PBE0-D3(BJ)//ωB97X-D3(BJ) gives the NbCl$_5$⁻/NbCl$_5$(thf) DEA channel (gas phase, intact THF as the neutral fragment) (thf: tetrahydrofuran) (remark: not checked against measurements) a thermochemical threshold E$_{th}$(0 K) of -2.23 eV.